Within DFT-PBEsol, a neutral Mg vacancy (7-fold site) in RbMg4ScAs4 (space group P2/m) (30-atom cell, from the pure elements) is found to have a formation enthalpy of 2.97 eV.